1. monoclinic K2Ge2F4ICl (space group Pm): DD-PBE0 theoretical smallest direct gap 5.571 eV